Simulation summary

| Formula | Space group | System | Method | Remark | Conduction band minimum below the vacuum level [eV] |
|---|---|---|---|---|---|
| (100) tetragonal actinium zinc vanadium nitride AcZn2VN4 surface | I-42m, #121 | 5.3 Å thick layer | r2SCAN meta-GGA | - | 4.00 |
| monoclinic VSCl | C2/m, #12 | ultrathin sheet, 2-layer | HSE06+D3(BJ) | doubtful: this k-mesh is coarse for a metal | 5.01 |
| orthorhombic NaHF2 (sodium bifluoride) | Pnnm, #58 | (001) surface, 10.3 Å thick layer | r2SCAN meta-GGA | - | 0.91 |
| hexagonal Ag2BrI | P6_3mc, #186 | ultrathin sheet, 2-layer | rev-vdW-DF2 | doubtful | 5.09 |
| Cd5S2Se2Te | Cm | (010) surface, 6.4 Å film | HSE06 hybrid DFT | - | 3.74 |
| (100) tetragonal magnesium silver gallium sulfide Mg2AgGaS4 surface | I-42m, #121 | 5.7 Å thick layer | HSE06 hybrid DFT | - | 4.09 |
| (100) tetragonal potassium sodium scandium fluoride K2NaScF6 surface | I4/m, #87 | 8.9 Å thick layer | DFT-LDA | - | 2.32 |
| PdSeO3 (palladium selenite) | - | P-for-O substitution (3-fold site) in a sheet, 1 of 18 replaced | HSE06 hybrid DFT | doubtful: it relaxed to a cell whose proportions differ from the given one's by over 8% | 3.74 |
| (11-20) rhombohedral GaAlAsSb surface | R3m, #160 | 6.3 Å thick layer | r2SCAN+D4 | - | 4.78 |
| (11-20) rhombohedral In4GaAs3Sb2 surface | R3m, #160 | 8.7 Å thick layer | DFT (PBEsol) | - | 4.01 |
| yttrium platinum arsenide Y2PtAs2 | - | (11-20) thin film, with a thickness of about 8 Å, orientation given in the ordered crystal's own axes | r2SCAN meta-GGA | - | 3.70 |
| TlNbOBr4 | C2 | sheet, 1 layer | rVV10 | - | 5.59 |
| Mg5CdS6 | - | (010) film, about 11 Å thick ({110} on the underlying cubic axes) | DFT-LDA | - | 3.83 |
| monoclinic calcium thallium iodide CaTlI3 | P2_1/m, #11 | ultrathin sheet, 3-layer | HSE06 hybrid DFT | - | 2.39 |
| orthorhombic MgSnN2 (magnesium tin nitride) | Pna2_1, #33 | (100) surface, 14.8 Å thick layer | MS2 | - | 4.33 |
| (10-10) trigonal Pb3Sn3S2Se4 surface | P-3m1, #164 | 3.6 Å thick layer | DFT-LDA | - | 4.25 |
| (010) orthorhombic strontium tin selenide SrSn2Se3 surface | Pmc2_1, #26 | 11.0 Å thick layer | HISS | - | 3.59 |
| (11-20) trigonal Ca2H3Br surface | P-3m1, #164 | 11.6 Å thick layer | DFT (PBEsol) | - | 1.32 |
| (100) orthorhombic barium calcium zinc phosphide BaCaZnP2 surface | Cmc2_1, #36 | 4.2 Å thick layer | HSE12s+SOC | - | 1.43 |
| monoclinic hafnium zirconium selenide Hf2ZrSe6 | C2/m, #12 | ultrathin sheet, number of layers: 1 | r2SCAN+D3(BJ) | - | 5.02 |
| VPO5 | P4/nmm | sheet, 2 layers | rVV10 | - | 6.33 |
| (010) monoclinic ZnSnPSb surface | Cc, #9 | 4.2 Å thick layer | HSE06 hybrid DFT | - | 4.11 |
| Tl2MnSiSe4 | I-42m | (100) surface, 4.0 Å film | DFT (PBEsol) | not the ground state | 4.67 |
| (010) orthorhombic YTaN2O surface | Pmc2_1, #26 | 6.1 Å thick layer | HSE06 hybrid DFT | - | 3.24 |
| B2PAs | I-42d | (110) surface, 11.5 Å film | r2SCAN meta-GGA | - | 5.09 |
| (10-10) 2H-silver aluminate surface | - | 10.0 Å thick layer | SG4 | - | 3.89 |
| RbMgCrF6 | P312 | (11-20) surface, 5.2 Å film | r2SCAN meta-GGA | - | 4.46 |
| (11-20) trigonal GaAl3P2As2 surface | P3m1, #156 | 9.8 Å thick layer | HISS | - | 3.69 |
| (110) orthorhombic barium palladium sulfide BaPdS2 surface | Cmcm, #63 | 11.3 Å thick layer | DFT (PBEsol) | - | 2.91 |
| (100) tetragonal AgHg2BSe4 surface | I-4, #82 | 11.5 Å thick layer | DFT (PBEsol) | - | 4.95 |
| baryte (barium sulfate) | - | (001) surface, 3.6 Å thick layer | HSE06 hybrid DFT | - | 1.61 |
| (100) orthorhombic perovskite scandium aluminate surface | - | 7.8 Å thick layer | HISS | - | 2.49 |